DFT results

r2SCAN+rVV10 with HSE06 band edges gives a Fe substitutional on Mo (Fe_Mo) in 2H-molybdenum diselenide [P63/mmc, no. 194] (remark: a further charge may be stable; this method missed its lab check) a highest stable charge of 1 e.
r²SCAN predicts that Zn diffusion via vacancies in tantalum hemicarbide [P-3m1, no. 164] (substituting for Ta, as a complex with a vacant Ta site) has a magnetic moment of Zn (in the lowest state) of 0 μB, a relaxation volume (in the lowest state) of -3.0 Å³, a shortest Zn-C distance (in the lowest state) of 2.30 Å and a shortest Zn-Ta distance (in the lowest state) of 2.86 Å.
RPBE gives copper at the coincidence-lattice interface of iridium (111) with the nitrogen-terminated (0001) face of WC-type TaN (A = 1.02 nm² per solute, coincidence lattice of 16:13 surface meshes, azimuthal rotation 13.9°, TaN strained by 2.7% and 2.7%) (remark: the same calculation in r2SCAN missed its lab check; an idealized interface, with no sites tried inside the TaN; the fracture surfaces are metastable) a Rice-Wang change in the work of separation per solute atom (negative if embrittling) (solute on the TaN fracture surface) of 0.86 eV.
r²SCAN predicts that an O atom (neighbours Ga at 1.95 Å (which has 5 O), In at 2.14 Å (5 O), In at 2.16 Å (6 O), In at 2.20 Å (6 O)) in amorphous 4:1:1 indium-gallium-zinc oxide (no defects, quench #5) (remark: not checked against measurements; a learned potential made the glass) has an initial-state O 1s binding-energy shift (relative to its element's mean in the defect-free film) of 0.00 eV.
rev-vdW-DF2 predicts that the reaction Al(EtCp)I2* → Al(EtCp)I* + I* on Al/Ir-terminated IrAl(110) (remark: this method missed its lab check; DFT didn't follow the whole path) has an energy of the transition state relative to the gas-phase reactant of -3.63 eV.
r²SCAN predicts that near-interface Ga_Al in an a-Al2O3/a-InGaZn4O7 stack (0.0 Å into the amorphous InGaZn4O7 from interface 2, at a site bonded to 4 O, Fermi level at the VBM of amorphous InGaZn4O7, against α-Ga and fcc Al) (remark: one site in one model; not checked against measurements) has a formation energy (charge 0) of 3.08 eV.
HSE06 ΔSCF on r2SCAN geometries gives a Zn–S defect pair (Zn_Ga–S_N) in gallium nitride (charge 0, atom: Ga with 3 N at 1.92 Å and 1 S at 2.23 Å, 2.2 Å from the defect) (remark: such values missed their lab check, which had only other elements) a core-level Ga 2p binding-energy shift (relative to the perfect crystal) of 0.33 eV.
harmonic transition-state theory on RPBE//rev-vdW-DF2 predicts that the Si2Cl6* → 2SiCl3* step on Si-terminated NbSi2(10-12) + 13.7 F/nm² (slab cell with a surface area of 1.53 nm²) (remark: the surface itself rearranges; the barrier may be too high, as the path starts above the reactants' lowest state; the layer rearranges into a higher form than its reference, and a lower one may exist; may include a further rebuilding of the surface; no saddle, and the path may rise further; may be too fast, as any rise to the separated fragments isn't counted; the reactant is unbound in this method, so this means little) has a log10 of the forward rate constant in s⁻¹ (200 °C) of -23.6, a log10 of the forward rate constant in s⁻¹ (300 °C) of -17.1 and a log10 of the forward rate constant in s⁻¹ (400 °C) of -12.5.
HSE06 on r2SCAN+rVV10 geometries predicts that a vacuum-separated ZrO2 (001) slab containing 6 cation planes and constructed from the non-centrosymmetric orthorhombic structure (space group Pca2_1) (polar axis c, with 1 × (O added as a peroxide) on each face per 27 Å² cell, faces named by its polarization as cut) (remark: not checked against measurements; the film left that phase as it relaxed, and what it became depends on the search) has a vacuum level at the polarization's positive face minus that at its negative face of 0.00 eV.
RPBE//rev-vdW-DF2 gives MoO(CH2CHCH2)* dissociation into MoO* and CH2CHCH2* on Mo(111) (remark: DFT didn't follow the whole path) an activation barrier from the adsorbed reactant of 0.47 eV.
PBEsol gives wurtzite AlN co-doped with Ga (4.17% of cation sites) and Gd (4.17% of cation sites) (zero external stress, random alloy modelled by one Al44Ga2Gd2N48 SQS, no domain walls) (remark: not checked against measurements) a piezoelectric constant e33 of 1.57 C/m², a piezoelectric constant e31 of -0.63 C/m², a piezoelectric constant e15 of -0.37 C/m² and a piezoelectric constant e31,f of a clamped film of -1.15 C/m².
PBEsol predicts that Mo occupying a Cu site at the coincidence-site-lattice Σ5 (310)[001] symmetric tilt boundary in θ-CuAl2 (solute coverage of one atom per 0.91 nm²) (remark: not checked against measurements; a lower, rearranged form isn't counted; may depend strongly on the coverage) has a Rice-Wang change in the work of separation per solute atom (negative if embrittling) (solute at its most stable site on either fracture surface) of -0.17 eV.
rev-vdW-DF2 gives the reaction SiH2Cl2* → SiHCl2* + H* on Si-terminated PtSi(011) (axes b < a < c) precovered with 3.8 CH2CHCH2 per nm² (slab cell with a surface area of 1.58 nm²) (remark: this method missed its lab check on clean surfaces' barriers; it binds differently on the clean surface) an energy of the transition state less that on the clean surface, both relative to the gas of 0.39 eV.
rev-vdW-DF2 gives the band of the Mo-Cl stretch of Cl bonded to Mo (the lower in wavenumber of 2 such; one mode per cell) at the reacting site after the step O-MoCl4* + H2O → O-MoCl3(OH)* + HCl (earlier: MoCl5 binds at O-H and loses Cl as HCl) on hydroxyl-covered (0001) face of alpha-Al2O3 with 15.3 bridged OH groups/nm² (1.4 nm² per periodic cell) (remark: the product may have lower forms) a mean length of the stretching bonds of 2.346 Å.
r2SCAN ΔSCF on r2SCAN+rVV10 geometries predicts that an Al atom (bonded to 3 Cl, and to 2 F of the surface) of intact adsorbed AlCl3 on AlN(0001) with 0.75 F per top-layer Al atom (at a coverage of 1.00/nm²) (remark: not checked against measurements; the slab has an unscreened polarization field; partly dissociated, with a bond stretched by over 18%; at best metastable, as a reacted form is lower; a bond of the surface opens) has a core-level Al 2p3/2 binding-energy shift (relative to Al bonded to 3 Cl in gaseous AlCl3) of -0.18 eV, an initial-state part of the Al 2p3/2 shift (relative to Al bonded to 3 Cl in gaseous AlCl3) of 0.82 eV and a final-state (screening) part of the Al 2p3/2 shift (relative to Al bonded to 3 Cl in gaseous AlCl3) of -1.00 eV.
transition-state theory on rev-vdW-DF2 with r2SCAN+rVV10's prefactor gives an individual Si atom on an uncovered ZrN(100) substrate (remark: the same calculation in r2SCAN+rVV10 missed its lab check on barriers; the program warned about an electronic state) a rate per path of hopping in the easiest direction (25 °C) of 2.5e-18 s⁻¹, a rate per path of hopping in the easiest direction (100 °C) of 3.3e-12 s⁻¹, a rate per path of hopping in the easiest direction (250 °C) of 3.2e-05 s⁻¹ and a rate per path of hopping in the easiest direction (400 °C) of 0.24 s⁻¹.
r²SCAN gives the recoil ejection of HfCl4 from the surface of bare amorphous HfO2 plus 7.5 HCl/nm² (collective kick of the HfCl4 unit (shared ligands in) along the surface normal, outward, 2 Hf–Cl and 2 Cl–Hf bonds to the surface, Hf at −2.09 Å relative to the highest atom, 1.19 nm² cell, 0 K) (remark: a learned potential made the glass) a mean Bader charge of the Hf bonded to it (before the kick) of 2.58 e.
HSE06 gives a Zn–Sn defect pair (Zn_Si–Sn_Si) in silicon (minimum-energy configuration at every charge state) (remark: the spin is unsure) a change in formation energy at a hydrostatic volume change of -1.5% (charge 0) of 119 meV, a change in formation energy at a hydrostatic volume change of +1.5% (charge 0) of -120 meV, a change in formation energy at -2% biaxial strain in the (001) plane in the most favourable orientation (charge 0) of 16 meV, a change in formation energy at +2% biaxial strain in the (001) plane in the most favourable orientation (charge 0) of -315 meV, a change in formation energy at -1% strain under uniaxial stress along [110] in the most favourable orientation (charge 0) of -66 meV and a change in formation energy at +1% strain under uniaxial stress along [110] in the most favourable orientation (charge 0) of -103 meV.
HSE06 on r2SCAN+rVV10 geometries predicts that Zn/Ge co-doped zinc-blende AlN (8.33% Zn and 8.33% Ge, as fractions of cation sites) (zero stress, one Al40Zn4Ge4N48 special quasirandom structure (SQS)) (remark: this method missed its lab check) has a theoretical band gap (counting any defect levels) of 3.42 eV.
RPBE//r2SCAN+rVV10 predicts that the reaction HBr(g) → HBr(surface, split or whole) on initially clean rutile TiO2(110) with 3.5 adsorbed HBr molecules per nm² (1.15 nm² slab cell) (remark: not checked against measurements; a rebuilt layer, which a real surface needn't reach; sensitive to the slab's thickness) has a mean reaction energy (from 2.6 per nm² up to this coverage) of -0.25 eV.
LAK + Boltzmann transport with a constant mean free path gives CaCu9Cd2 [P4/mbm, no. 127] (cell and coordinates from the r²SCAN meta-GGA) (remark: the same calculation in r2SCAN missed its lab check) an apparent carrier density from the size of the mean Hall coefficient at 295 K of 4.23 ×10²² cm⁻³ and a Hall mobility at 295 K per nm of mean free path of 1.31 cm²/(V s).
r2SCAN ΔSCF on r2SCAN+rVV10 geometries predicts that a C atom (in C4H10AlO; bonded to 3 H and Al) of the adsorbed product of the step AlMe2(OiPr) → AlMe(OiPr)* + Me* on bare Al(111) (coverage 0.91 per nm²) (remark: its lab check passed, but had no case like this; the product may have lower forms; the hole is probably overscreened in this small cell) has a core-level C 1s binding energy (from the Fermi level, calibrated to one measured line) of 283.98 eV.
HSE06 on r2SCAN geometries gives an O atom (bonded to 4 Zn at 1.90 to 2.18 Å) in Ga-Zn-O in the amorphous phase (Ga:Zn at. ratio 1:1) (no defects, quench #8) (remark: such values missed their lab check; a learned potential made the glass) a quadrupole coupling C_Q of ¹⁷O of 3.15 MHz.
r2SCAN ΔSCF on HSE06 geometries predicts that a Si atom (bonded to 3 O at 1.60 to 1.66 Å and 1 C at 1.91 Å; 4.6 Å from the defect's centre; 0.8 Å into the amorphous SiO2 from the interface) at interstitial H (charge +1; at the interface) in a stack of SiO2 (nitrided) on SiC (4H polytype, (11-20) plane) (remark: atoms' shifts narrowly missed their lab check; one small model of the interface; the frozen core made Si's shifts 12% too large in test molecules) has a core-level Si 2p binding-energy shift (relative to the same atom without the defect) of 0.46 eV.
DD-PBE0 on HSE06 geometries predicts that interstitial Ti in diamond-cubic Ge [Fd-3m] (at the measured lattice, charge +2, spin 1, about C3v symmetry, nucleus: Ge with 4 Ge at 2.44 to 2.45 Å, 6.18 Å from the atom with the most spin, mean of 3 alike) has a net spin on the atom (in its Voronoi cell) of 0.002 electrons.
r2SCAN ΔSCF on HSE06 geometries predicts that an O atom (bonded to 3 Al at 1.83 to 2.13 Å and 1 In at 2.36 Å; 2.3 Å from the defect's centre; 2.0 Å into the amorphous Al2O3 from the interface) at an O vacancy (charge 0; 1.2 Å into the amorphous Al2O3 from the interface) in a stack of amorphous Al2O3 on amorphous In3GaZn2O8 (remark: atoms' shifts narrowly missed their lab check; one small model of the interface) has a core-level O 1s binding-energy shift (relative to the same atom without the defect) of 0.52 eV.
LAK on r2SCAN geometries gives a Ga atom (bonded to 4 O; 3.59 Å from the defect) at interstitial H (charge -1; as H on metal; nearest metals Ga at 1.6 Å, In at 1.9 Å, Ga at 2.9 Å, In at 3.3 Å and Ga at 3.4 Å) in amorphous 2:3:1 indium-gallium-zinc oxide (remark: such values missed their lab check; a learned potential made the glass; usually not the lowest form at this charge; includes a lasting rearrangement of the glass) a quadrupole coupling C_Q of ⁷¹Ga of 17.2 MHz.
r²SCAN predicts that diffusion of interstitial Pt in gallium arsenide (path: the lowest for long-range travel, charge 0) (remark: this method missed its lab check) has a migration volume (positive if pressure raises the barrier) of -1.6 Å³, a slope of the migration barrier with tensile biaxial strain in the (001) plane (minimum over orientations) of 5 meV/%, a slope of the migration barrier with tensile biaxial strain in the (001) plane (maximum over orientations) of 15 meV/%, a slope of the migration barrier with tensile strain under uniaxial stress along [110] (minimum over orientations) of -13 meV/% and a slope of the migration barrier with tensile strain under uniaxial stress along [110] (maximum over orientations) of 28 meV/%.
optB88-vdW//rev-vdW-DF2 predicts that NiCl2 adsorbed on H-precovered (7.8 nm⁻²) Si-terminated NiSi2(111) (slab cell with a surface area of 1.15 nm²) (remark: the same calculation in rev-vdW-DF2 missed its lab check on clean surfaces; the layer rearranges into a higher form than its reference, and a lower one may exist; it may split as it lands) has an adsorption energy (negative if bound) of -2.44 eV and a change in adsorption energy from the clean surface (positive if weaker) of 0.74 eV.
PBEsol predicts that the open step along [11-2] on the Ti-terminated (111) surface of titanium nitride [Fm-3m, no. 225] (unreconstructed, step height one layer, (375) vicinal with 7.4 Å terraces, most stable edge termination (PBEsol, chemical potentials midway between pure-element limits), minimum-coordination atom Ti with 3 neighbours, 1 extra N atom per period beyond the crystal and its terraces, the N atom with 5 neighbours inside 2.53 Å) has an outward displacement from the bulk site (normal to the vicinal surface) of 0.06 Å and a mean change in its bond lengths from the bulk of -2.0 %.
ωB97M-V//r2SCAN+rVV10 gives the reaction Si(HCOO)3* + HCOOH(g) → Si(HCOO)4* + H* (on O) at a top Si atom (originally bonded to 4 O) on amorphous SiO2 with 1.4 free OH groups per square nanometre (1.45 nm² slab cell) (remark: not checked against measurements; a state is an ion pair, not a neutral adsorbed molecule; a state may be metastable; another Si also takes a fifth neighbour, which the equation doesn't show; one patch of a glass that a learned potential made; the site is in a strained three-membered ring; the surface is metastable, as it has a lower form) a reaction energy of the ligand's uptake of -0.78 eV.
harmonic transition-state theory on rev-vdW-DF2 gives *NH2N → *NH2 + *N over Ir(100) (remark: this method missed its lab check on barriers) a log10 of the forward rate constant in s⁻¹ (200 °C) of 6.7, a log10 of the forward rate constant in s⁻¹ (300 °C) of 7.6, a log10 of the forward rate constant in s⁻¹ (400 °C) of 8.3 and a log10 of the backward rate constant in s⁻¹ (300 °C, per site at unit coverages) of -2.5.